Computed values

Crystal, Space group, Case, Functional, Remark, Result, experiment
enargite-type Cu3PSe4, -, "neutral V_P center, relative to the pure elements, supercell of 32 atoms", DFT (PBEsol), -, formation energy E_f 1.8 eV, -
NbMo, -, "(100) film, about 8 Å thick", RPBE, -, N(E) within ~0.2 eV of E_F 1.118 states/eV per atom, -
chalcopyrite ZnSnAs2, I-42d, "(110) surface, 4.1 Å film", DFT (PBEsol), -, surface formation energy 0.5 J m-2, -
WMoSi4, P4/mmm, -, DFT (PBE), doubtful: it includes the strain energy of another functional's geometry, E_f -0.4 eV/atom, -
In5As2Sb3, Cm, "neutral As vacancy (site 2 of 2), 30-atom cell", DFT (PBE), -, "avg. 1NN radial relaxation around the defect (+ outward, − inward) -0.154 angstrom; maximum host-atom displacement 0.603 angstrom", -
Ba3Si4, P42/mnm, "Cs substituting for Ba (site 2 of 3), 1 in 12", r2SCAN meta-GGA, -, a-axis lattice constant 8.595 angstrom; unit-cell parameter c 12.05 angstrom; average distance from the dopant site to its 8 nearest neighbors 3.567 angstrom; relative variation of the volume per atom 1.581 %, -
Nb3NiZn, I4mm, "(110) surface, 9.3 Å film", DFT (PBE), -, surface formation energy 1.8 J m-2, -
monoclinic TiSiO4, P2, -, rigid-ion Morse (force field), -, mean atomic volume 16 Å^3/atom, -
Cd6S3Se2Te, Cm, "neutral Cd vacancy (site 5 of 6), 36-atom cell", DFT-LDA, -, "avg. 1NN radial relaxation around the defect (+ outward, − inward) -0.099 angstrom; maximum host-atom displacement 0.241 angstrom", -
trigonal NiTeSe, P3m1, "neutral Se_Te center, supercell of 27 atoms", optB88-vdW, -, N(E) within ~0.4 eV of E_F 0.474 states/eV per atom, -
orthorhombic Ta2VW3 (010), Cmmm, 6.8 Å thick film, DFT (PBEsol), -, N(E) within ~0.2 eV of E_F 0.937 states/eV per atom, -
MgCd2ZnS4, P3m1, "(11-20) surface, 4.0 Å film", revPBE+D3(BJ), -, CBM depth below vacuum 3.4 eV, -
cubic Cs2SnCl6, Fm-3m, "neutral V_Sn center, supercell of 36 atoms", HSE06@PBE, -, theoretical E_gap (HOMO-LUMO) 2.258 eV; total magnetic moment per cell 4 μB; highest spin magnetic moment among all atomic sites 0.389 μB, -
1T-TiSe2, P-3m1, -, DFT-LDA, -, N(E) within ~0.2 eV of E_F 0.329 states/eV per atom; average electron speed at the Fermi level 4.253 10⁵ m/s, -
monoclinic AlIn2GaN4, Pm, -, PET-MAD-S 1.6 (machine-learned potential), -, Voigt–Reuss–Hill shear modulus 78.84 GPa; Hill-averaged Young's modulus 203.7 GPa; ΔH_mix relative to In3GaN4 (Pm) and Al3GaN4 (Pm) 74.69 meV per atom; VRH Poisson's ratio 0.292; Vickers hardness H_V from an empirical formula 11.90 GPa; longitudinal acoustic velocity (polycrystalline average) 6.667 km s⁻¹, -
hexagonal IrAl3, P63/mmc, -, DFT (PBE), -, a-axis lattice constant 4.298 angstrom; unit-cell parameter c 7.798 angstrom; calculated density 7.271 g/cm³; average nearest-neighbor distance 2.524 angstrom; minimum interatomic distance 2.482 angstrom, c = 7.756 Å (Na3As type)
Ge4Se3S, -, sheet, HSE06 hybrid DFT, -, ionization energy 4.5 eV, -
half-Heusler HfNiSi (110), -, 6.1 Å thick film, rev-vdW-DF2, doubtful: it includes the strain energy of another functional's geometry, surface formation energy 2.6 J m-2, -
orthorhombic CoNi2Cu3 (110), Pmmm, 4.1 Å thick film, MACE-MPA-0 (machine-learned potential), -, surface formation energy 1.6 J m-2, -
tetragonal MgCdS2, P4/mmm, "P_S center (next to 2 Cd and 4 Mg), on 1 of 16 sublattice sites", WC, doubtful, total magnetic moment per cell 0.194 μB; highest spin magnetic moment among all atomic sites 0.058 μB, -
rhombohedral TaCu, R-3m, -, DFT (PBEsol), -, N(E) within ~0.2 eV of E_F 0.757 states/eV per atom; average electron speed at the Fermi level 5.410 10⁵ m/s, -
orthorhombic Ti2SnO6, C222, -, DFT (PBEsol), -, calculated density 2.740 g/cm³; average nearest-neighbor distance 1.818 angstrom; a-axis lattice constant 5.742 angstrom; b-axis length 10.24 angstrom; unit-cell parameter c 6.396 angstrom; mean Ti–neighbor distance (4 nearest neighbors) 1.805 angstrom, -
trigonal GaAlAs2, P3m1, -, HSE06@PBE, -, theoretical lowest direct bandgap 1.445 eV, -
tetragonal HfSiO4 (110), I41/amd, 4.7 Å thick film, r²SCAN+D3(BJ)-ATM, -, surface formation energy 1.6 J m-2, -